Calculated properties

crystal & space group & case & theory & remark & result \\
\hline
ordered HfS1.5Se0.5 & P3m1, #156 & - & PBEsol & doubtful & density of electronic states g(E) within roughly 0.2 eV on either side of the Fermi level 0.141 states/eV per atom \\
ruthenium chromium molybdenum nitride (RuCr2MoN4) & Pmm2, #25 & in the NbCr2MoN4 lattice & PBEsol & - & density of electronic states g(E) within roughly 0.2 eV on either side of the Fermi level 0.632 states/eV per atom \\
eta-Hf3N2 & R-3m & +2% uniaxial strain along [0001] & PBEsol & - & density of electronic states g(E) within roughly 0.2 eV on either side of the Fermi level 0.339 states/eV per atom \\
copper(I) fluoride (CuF) & I4/mmm, #139 & - & AM05 & - & density of electronic states g(E) within roughly 0.2 eV on either side of the Fermi level 0.630 states/eV per atom; average Fermi velocity 1.842 10⁵ m/s; maximum local spin moment 0.000 μB \\
ordered PdGe0.25Si0.75 & R3, #146 & - & PBEsol & - & density of electronic states g(E) within roughly 0.2 eV on either side of the Fermi level 0.291 states/eV per atom \\
strontium copper nickel arsenide (SrCuNiAs2) & I-4m2, #119 & - & r2SCAN & - & density of electronic states g(E) within roughly 0.2 eV on either side of the Fermi level 0.360 states/eV per atom \\
ordered PdGe0.5Si0.5 & P21/m, #11 & +2.4% (001) biaxial strain, out-of-plane dimension fixed & PBEsol & - & density of electronic states g(E) within roughly 0.2 eV on either side of the Fermi level 0.255 states/eV per atom; E_strained − E_unstrained 17.16 meV atom⁻¹; average in-plane normal stress (+ tensile, − compressive) 7.196 GPa \\
scandium niobium nitride (Sc3NbN4) & Pm-3m, #221 & in the HfSc3N4 lattice & PBE & - & density of electronic states g(E) within roughly 0.2 eV on either side of the Fermi level 0.212 states/eV per atom \\
L10 CuAu & P4/mmm, #123 & - & r2SCAN & - & density of electronic states g(E) within roughly 0.2 eV on either side of the Fermi level 0.277 states/eV per atom \\
Ni2NH & P-4m2 & - & LDA & doubtful & density of electronic states g(E) within roughly 0.2 eV on either side of the Fermi level 0.220 states/eV per atom \\
fcc copper & - & at 2.5 GPa & PBE+D3(BJ) & - & density of electronic states g(E) within roughly 0.2 eV on either side of the Fermi level 0.292 states/eV per atom; average Fermi velocity 11.08 10⁵ m/s \\
WTaS2Se2 & P3m1, #156 & -4.5% biaxial strain parallel to (0001) & rSCAN & - & density of electronic states g(E) within roughly 0.2 eV on either side of the Fermi level 0.469 states/eV per atom \\
barium ruthenium phosphide (BaRu2P2) & I4/mmm, #139 & - & PBE & - & density of electronic states g(E) within roughly 0.2 eV on either side of the Fermi level 0.323 states/eV per atom \\
rock-salt germanium carbide & - & - & GFN1-xTB (tight binding) & - & density of electronic states g(E) within roughly 0.2 eV on either side of the Fermi level 0.478 states/eV per atom; average Fermi velocity 5.483 10⁵ m/s \\
TiWTaC3 & P3m1 & - & PBEsol & - & density of electronic states g(E) within roughly 0.2 eV on either side of the Fermi level 0.360 states/eV per atom \\
palladium silicide (Pd2Si) & P63/mmc, #194 & - & r2SCAN & - & density of electronic states g(E) within roughly 0.2 eV on either side of the Fermi level 0.402 states/eV per atom \\
iridium platinum silicide (IrPtSi2) & P21/m, #11 & - & r2SCAN & - & density of electronic states g(E) within roughly 0.2 eV on either side of the Fermi level 0.125 states/eV per atom \\
PbSiC2 & Pmm2, #25 & - & LDA & - & density of electronic states g(E) within roughly 0.2 eV on either side of the Fermi level 0.307 states/eV per atom; average Fermi velocity 7.876 10⁵ m/s \\
iron rhodium nitride (Fe3RhN) & Pm-3m, #221 & - & RPBE & - & density of electronic states g(E) within roughly 0.2 eV on either side of the Fermi level 0.769 states/eV per atom; spin polarization P close to the Fermi level -63.08 %; polycrystalline shear modulus in the Voigt-Reuss-Hill approximation 45.43 GPa; Hill-averaged Young's modulus 124.9 GPa; C11 263.1 GPa; C12 117.2 GPa \\
Fe5Co4Ni & P4/mmm & - & RPBE & - & density of electronic states g(E) within roughly 0.2 eV on either side of the Fermi level 0.856 states/eV per atom; spin polarization P close to the Fermi level -67.65 %; maximum local spin moment 2.777 μB \\
hafnium titanium iridium silicide (Hf2TiIrSi4) & Pm, #6 & uniaxial strain ε = -1.5% along [010] & rSCAN & - & density of electronic states g(E) within roughly 0.2 eV on either side of the Fermi level 0.393 states/eV per atom \\
iron(II) bromide (FeBr2) & - & free-standing 2D crystal, both in-plane lattice constants changed by +1% & PBE & - & density of electronic states g(E) within roughly 0.2 eV on either side of the Fermi level 1.015 states/eV per atom; spin polarization P close to the Fermi level -100 %; maximum local spin moment 3.502 μB; E_strained − E_unstrained 1.872 meV atom⁻¹; mean normal membrane stress (tension positive) 0.420 N/m \\
vanadium(III) oxybromide (VOBr) & - & free-standing 2D crystal & revPBE & - & density of electronic states g(E) within roughly 0.2 eV on either side of the Fermi level 0.831 states/eV per atom; spin polarization P close to the Fermi level 100 %; maximum local spin moment 1.957 μB \\
MgLa2Ge2 & P4/mbm & -1% uniaxial strain along [110] & PBEsol & - & density of electronic states g(E) within roughly 0.2 eV on either side of the Fermi level 0.386 states/eV per atom; E_strained − E_unstrained 0.909 meV atom⁻¹; uniaxial normal stress (compression negative) -1.043 GPa \\